Cd2Sn2GeO8 [P-1], V substituting for Sn, 1 in 4
functional: HSE06
remark: doubtful
calculated largest eigenvalue gap in the neighborhood of the Fermi level: 2.629 eV

zinc-blende ZnS [F-43m], Cd substituting for Zn, 1 in 16
functional: HSE06@PBE
calculated largest eigenvalue gap in the neighborhood of the Fermi level: 3.184 eV
calculated E_gap (HOMO-LUMO): 3.184 eV
observed: undoped ZnS (β, zincblende, F-43m): band gap = 3.84 eV